rev-vdW-DF2 run on Ni(CH₃C(O)CHC(CH₂)O)/NiAl(100) (Al-terminated) finished: longest C–O bond in the adsorbed species = 1.48 Å